Computed values

Crystal; Case; Functional; Remark; Result
one C atom replacing Si in the vicinity of the Al2O3/4H-SiC(0001) interface; Si face ((0001)) of 4H-SiC in contact with Al2O3, interface 1, 1.0 Å in on the 4H-SiC side, 3 C + 1 O neighbours bonded; HISS; "one site in one model; includes a wider rearrangement of the stack; not converged with the cell's size; an unsure charge correction; the same calculation in HSE06 missed its lab check"; transition level above valence band of 4H-SiC (0/-2) 2.99 eV
Si(111), with one H on each top Si atom, after 5.2 exchanges per nm² of H for F; one impact of a neutral 25 eV Ar atom, incident along the normal, aimed at a point 0.1 Å from the highest Si atom, on a line that passes 0.10 Å from H 1.5 Å above the top and 0.10 Å from Si at the top, slab at 0 K; r2SCAN molecular dynamics; one trajectory, not a mean; greatest recoil energy of any of the slab's H atoms 7.16 eV